Calculated properties

* methylated amorphous SiO2 (a model of SiOCH), with 2.8 Si-CH3 and 1.4 OH per nm², reaction MeSH → SMe* + H* (by S-H scission, opening one of the surface's Si-O bonds; MeSH = methanethiol), 1.45 nm² cell, gas at 10 Pa: transition-state theory on r2SCAN+rVV10 (remark: this method missed its lab check on sticking probabilities; one patch of a glass that a learned potential made; the slab may have a lower form) kB T² d ln k/dT for the reaction from the adsorbed state at 250 °C 1.37 eV, log10 of the prefactor of the reaction from the adsorbed state in s⁻¹ at 250 °C 11.4, common logarithm of the forward reaction rate coefficient (per second, from the adsorbed state) at 250 °C -1.8, log10 kr (reverse reaction, kr in s⁻¹) at 250 °C 3.0, log10 of the gross forward rate per site in s⁻¹ at 250 °C, not corrected for the reverse reaction -8.6